According to r²SCAN, a nearest-neighbor Ga_{In}–F_{i} pair in c-indium sesquioxide (net charge -1, on the indium lattice site with 6 In–O bonds of 2.18 Å) has a q_Bader(O) for one atom 0.8 Å from the defect center of -1.29 e, a q_Bader(In) for one atom 1.9 Å from the defect center of 1.98 e, a q_Bader(O) for one atom 2.3 Å from the defect center of -1.29 e, a q_Bader(In) for one atom 2.3 Å from the defect center of 1.99 e, an average Bader charge of 2 O atoms 2.7 Å from the defect center of -1.29 e and a q_Bader(O) for one atom 2.8 Å from the defect center of -1.28 e.
According to r²SCAN+rVV10, RP Sr5Ti4O13 (stress-free, space group Ccce, the ideal Ruddlesden-Popper cell's axes a ≤ b) has an a-axis length of 3.893 Å, a unit-cell edge length b of 3.893 Å, a unit cell parameter c of 35.887 Å and a formula-unit volume of 271.91 Å^3.
At the r²SCAN ΔSCF on r²SCAN+rVV10 geometries level, a surface Si atom (bonded to 3 Si, and to S of the adsorbate; 0.4 Å below the adsorbate-free surface's top heavy atom) beside reacted SF6 (split into F3S (on Si) and 3 × F (on Si)) on bare (100)-oriented silicon surface with asymmetric dimers in a primitive (2×2) pattern (adsorbate coverage of 0.85 per nm²) (remark: its lab check passed, but had no case like this; other products may be lower) shows a binding energy Eb of the silicon 2p3/2 level with respect to the vacuum level of the surface without adsorbates (calibrated to one measured line) of 104.92 eV, a ΔBE(Si 2p3/2) vs. the substrate peak of 0.68 eV, an initial-state contribution to the Si 2p3/2 core-level shift relative to the substrate peak of 0.52 eV and a final-state relaxation term in BE(Si 2p3/2) − BE(substrate Si 2p3/2) of 0.16 eV.
According to DD-r²SCAN + one-dimensional multiphonon theory with HSE06 coupling, interstitial Fe in α-quartz SiO2 (P3221) (net spin 3 μB at charge +1 and 4 μB at charge 0, in a metastable form at charge 0) (remark: from an extrapolated curve; other routes probably dominate; near or past the s-wave limit, so it only shows fast capture; such values missed their lab check badly, and real capture can be far faster) has a direct nonradiative multiphonon electron capture cross section at T = 300 K, initial charge state +1 of 4.6e-12 cm².